| formula | symmetry | system | functional | remark | highest Γ-point phonon frequency [cm⁻¹] |
|---|---|---|---|---|---|
| hexagonal K<sub>3</sub>P (tripotassium phosphide) | P6<sub>3</sub>/mmc, hexagonal | under biaxial strain of +3.6% in the (0001) plane | PBEsol | without LO-TO splitting | 180 |